Simulation summary

ωB97X-D3(BJ) predicts that the gas-phase reaction Ru(C2H5)Cp(CO)2 + SiH(NH2)3 → RuHCp(CO)2 + Si(NH2)3(CH2CH3) (second reactant: a molecular model of a hydride on nitride; surface modeled: silicon nitride) has a new Ru–H bond length in the first product of 1.58 Å, a Mayer's bond order for the new ruthenium-hydrogen bond in the first-listed product of 0.82, a first product's Hirshfeld charge on ruthenium of 0.26 e, a distance between the newly bonded Si and C atoms in the second product of 1.87 Å, a Mayer bond order between the newly bonded Si and C atoms in the second product of 1.07 and a net charge on Si in the second product from Hirshfeld population analysis of 0.44 e.
ωB97X-D3(BJ) predicts that gaseous RuH(CO) (name: carbonylhydridoruthenium) has a Ru–H distance of 1.562 Å, a Ru–C distance of 1.786 Å and a C–Ru–H angle of 85 deg.